Computed values

Task: estimate the PBEsol ΔSCF on r2SCAN+rVV10 geometries result for an O atom (bonded to P, and to Cu of the surface) of intact adsorbed POCl3 on bare Cu(111) surface (coverage 1.14 per nm²) (remark: not checked against measurements; at best metastable, as a reacted form is lower).
Answer: O 1s binding energy shift relative to O bonded to P in gas-phase POCl3 (work function of the adsorbate-free surface added) -1.16 eV

Q: What does HSE06 ΔSCF on r2SCAN+rVV10 geometries give for an O atom (in C4H10AlO4; bonded to O and Al) of the adsorbed product of the step O-AlMe(OiPr)* + O3 → O-Al(OiPr)(OOOMe)* (earlier: AlMe2(OiPr) monomer binds at O-H and loses Me as CH4) on hydroxylated α-Al2O3(0001) (15.3 bridging OH/nm²) (coverage 0.73 per nm²) (remark: not checked against measurements; the product may have lower forms)?
A: The O 1s BE shift (reference: O attached to O in O3 vapor) is -5.41 eV.

Task: estimate the PBEsol ΔSCF on r2SCAN geometries result for an O atom (bonded to 2 Si at 1.62 to 1.65 Å with an angle of 127°; 2.8 Å from the defect's centre; 4.3 Å into the amorphous SiO2 from the electrode's outer plane) at N on O's site (1.9 Å into the amorphous SiO2 from the electrode's outer plane) in a stack of amorphous SiO2 layer between (001)-oriented TiN electrodes with an additional 1.7 oxygen atoms per square nanometre (remark: atoms' shifts narrowly missed their lab check; one small model of the interface; the shift's zero is unsure by a few tenths of an eV).
Answer: EB(O 1s) − ⟨EB⟩(O 1s in defect-free amorphous SiO2, 3–5.5 Å from the metal) -0.19 eV, initial-state term of ΔEB(O 1s) relative to the mean EB at 3–5.5 Å from the metal in defect-free amorphous SiO2 -0.13 eV and screening part of the O 1s XPS chemical shift, measured from the mean line position 3–5.5 Å away from the metal in amorphous SiO2 with the defect absent -0.06 eV

Q: What does LAK ΔSCF on r2SCAN geometries give for an O atom (neighbours Zn at 1.97 Å (which has 4 O), In at 2.02 Å (5 O), Zn at 2.04 Å (5 O); 3.74 Å from the defect) at an O vacancy (charge 0; the missing O was bonded to 1 In and 3 Zn; nearest metals Zn at 1.9 Å, In at 2.2 Å, Zn at 2.3 Å, Zn at 2.3 Å and In at 3.3 Å) in amorphous In-Zn oxide (In:Zn = 2:1) (remark: not checked against measurements; a learned potential made the glass; includes a lasting rearrangement of the glass)?
A: The O 1s core-level shift (CLS) from the mean O binding energy in the pristine film is -0.16 eV.

Q: What does r2SCAN ΔSCF on HSE06 geometries give for an O atom (bonded to 1 Si at 1.58 Å and 1 Hf at 2.07 Å with an angle of 97°; 4.7 Å from the defect's centre; 0.5 Å into the amorphous SiO2 from the interface) at an O vacancy (charge -2; 3.0 Å into the orthorhombic Hf0.5Zr0.5O2 from the interface) in a stack of layer of (100)-oriented o-Hf0.5Zr0.5O2 with an amorphous SiO2 underlayer (remark: atoms' shifts narrowly missed their lab check; one small model of the interface; the alloy is an ordered stand-in)?
A: The O 1s CLS vs. the same atom with the defect absent is -0.32 eV.

Task: estimate the LAK ΔSCF on r2SCAN geometries result for an O atom (neighbours Zn at 1.99 Å (which has 4 O), In at 2.11 Å (6 O), In at 2.12 Å (5 O); 3.23 Å from the defect) at an O vacancy (charge 0; the missing O was bonded to 3 In and 1 Zn; nearest metals In at 2.0 Å, In at 2.2 Å, In at 2.5 Å, Zn at 3.3 Å and In at 3.5 Å) in non-crystalline In-Zn oxide of metal composition In:Zn = 5:1 (remark: not checked against measurements; a learned potential made the glass; it may ionize in a larger cell).
Answer: O 1s core-level shift (CLS) from the mean O binding energy in the pristine film -0.09 eV

Task: estimate the HSE06 ΔSCF result for an O atom (bonded to 2 Si at 1.64 to 1.65 Å with an angle of 144°; 3.6 Å from the defect's centre; 2.4 Å into the amorphous SiO2 from the Si/SiO2 interface at the channel's lower face) at an O vacancy (charge 0; 0.2 Å into the Si from the Si/SiO2 interface at the channel's lower face) in a stack of HfO2/SiO2 on a (001)-oriented silicon substrate (remark: atoms' shifts narrowly missed their lab check; one small model of the interface).
Answer: O 1s binding energy shift with respect to the average peak position within the amorphous SiO2 on top of the channel without the defect 0.12 eV

Task: estimate the HSE06 ΔSCF on r2SCAN+rVV10 geometries result for an O atom (bonded to C, and to Ga of the surface) of intact adsorbed CoCp(CO)2 on bare GaN(10-10) surface (coverage 1.01 per nm²) (remark: not checked against measurements).
Answer: core-level O 1s binding-energy shift (relative to O bonded to C in gaseous CoCp(CO)2) -2.39 eV